Computed values

Mg2CdZn2S5 (space group I-4m2), As substituting for S (next to 2 Cd and 2 Mg), 1 in 25 | HISS | theoretical gap between filled and empty levels: 1.728 eV | net spin moment of the cell: 1 μB | largest spin moment on one atom: 0.405 μB
Bi1 Ga1 H1 Rb1 (space group P3m1, trigonal), Sn on the Bi site (SnBi), 1 in 9 | DFT (r2SCAN) | theoretical gap between filled and empty levels: 0.000 eV
AgPbAsS3 (space group P21/c), I substituting for S (3-fold site), 1 in 12 | hybrid DFT (HSE06) | theoretical gap between filled and empty levels: 0.000 eV
GeBi4Te7 (space group P-3m1), Nb substituting for Bi (site 2 of 2), 1 in 12 | hybrid DFT (HSE06) | theoretical gap between filled and empty levels: 0.000 eV | net spin moment of the cell: 2 μB | largest spin moment on one atom: 1.705 μB
Pt1 S2 Se4 Sn2 (space group P3m1, trigonal) | rev-vdW-DF2 | theoretical gap between filled and empty levels: 0.084 eV
Cd7 S4 Se3 (space group R3, rhombohedral), As on the S site (AsS) (site 1 of 2), 1 in 8 | DFT (r2SCAN) | theoretical gap between filled and empty levels: 0.000 eV
Br6 F6 In1 O6 Sn11 (space group P1, triclinic) | hybrid DFT (HSE06) | theoretical gap between filled and empty levels: 1.139 eV | largest spin moment on one atom: 0.447 μB
In4 N1 O7 Sr2 (space group P1, triclinic), close pair | r2SCANh | theoretical gap between filled and empty levels: 1.328 eV | net spin moment of the cell: 2 μB | largest spin moment on one atom: 0.802 μB
S2 Se8 Sn4 Zr1 (space group P3m1, trigonal), neutral vacant Sn site (VSn) (site 3 of 4), 45-atom cell | DFT (PBEsol) (remark: doubtful: the result may owe much to the strain of another method's geometry) | theoretical gap between filled and empty levels: 0.000 eV
Hf3Ti2Se10 (space group P-3m1), neutral Hf vacancy (site 1 of 2), 45-atom cell | HSE06+D3(BJ) | theoretical gap between filled and empty levels: 0.000 eV
C1 N1 (space group Pnnm, orthorhombic), B on the N site (BN), 1 in 16 | GW (G0W0 from PBEsol) | theoretical gap between filled and empty levels: 2.483 eV
Br5 K2 Ni1 (space group I4mm, tetragonal), Te on the Br site (TeBr) (5-fold site), 1 in 20 | DFT (PBEsol) | theoretical gap between filled and empty levels: 0.000 eV
Ba5Pd2Sn (space group Fmmm), neutral Pd vacancy (site 2 of 2), 32-atom cell | hybrid DFT (HSE06) (remark: doubtful: the moment doesn't fit the electron count, so bands are partly filled on this k-mesh) | theoretical gap between filled and empty levels: 0.000 eV | net spin moment of the cell: 1.497 μB | largest spin moment on one atom: 0.055 μB
Mn2 O5 Sr2 (space group Pbam, orthorhombic) | r2SCAN+rVV10 (remark: not the ground state) | theoretical gap between filled and empty levels: 0.169 eV
Si6 Sn1 (space group C2/m, monoclinic) | r2SCAN+SOC | theoretical gap between filled and empty levels: 0.000 eV
Hg7 Se3 Te4 (space group Cm, monoclinic) | M06-SX | theoretical gap between filled and empty levels: 0.089 eV
YAP (YAlO₃), Pd on the Al site (PdAl), 12.5% Pd | GW (G0W0 from r2SCAN) | theoretical gap between filled and empty levels: 2.683 eV
S8 Sn1 Ti2 Zr1 (space group P3m1, trigonal), As on the S site (AsS) (site 2 of 8), 1 in 24 | HSE06+D3(BJ) | theoretical gap between filled and empty levels: 0.000 eV
Cr1 Si2 (space group Fddd, orthorhombic), neutral vacant Cr site (VCr), 36-atom cell | hybrid DFT (HSE06) | theoretical gap between filled and empty levels: 0.000 eV
Cu1 Mn1 Se2 Tl1 (space group I4̄m2, tetragonal) | optB88-vdW (remark: not the ground state) | theoretical gap between filled and empty levels: 0.080 eV
β-HgS, O on the S site (OS), 12.5% O | OFR2 | theoretical gap between filled and empty levels: 0.000 eV
Ge5 Si2 Sn1 (space group Pmm2, orthorhombic), neutral vacant Sn site (VSn), 32-atom cell | LAK | theoretical gap between filled and empty levels: 0.000 eV
Cd2Zn3S5 (space group Cm), Sb substituting for S (next to 4 Zn), 1 in 15 | hybrid DFT (HSE06) | theoretical gap between filled and empty levels: 0.000 eV
Ge1 Si1 (space group R3, rhombohedral), As on the Ge site (AsGe) (next to 2 Ge and 2 Si), 1 in 16 | hybrid DFT (HSE06) | theoretical gap between filled and empty levels: 0.000 eV